First-principles data

We ran PBEsol with spin-orbit coupling on an α-In2Se3-type monolayer of AlInSe3 (Se-Al-Se-In-Se from the bottom) (polar form: fourfold metal down, structure: reversed, fourfold metal up, lattice of the polar form) (remark: not checked against measurements) and found that its valence band maximum at 0.33 of the way from Γ to M relative to the upper vacuum level is -5.228 eV and its E_CBM at Γ w.r.t. the vacuum above the top surface is -3.880 eV.
When a bilayer of H-WSTe (S-W-Te from the bottom) in AbA BcB stacking (sites lettered from the bottom, anions in capitals) is calculated with DFT-LDA (remark: not checked against measurements), the E_VBM − E_vac (top side) is -3.509 eV and the E_CBM w.r.t. the vacuum above the top surface is -3.286 eV.